Within PBEsol, hexagonal YHfCoAs2 in P63mc, #186 (remark: without LO-TO splitting) is found to have a top optical phonon of 265 cm-1.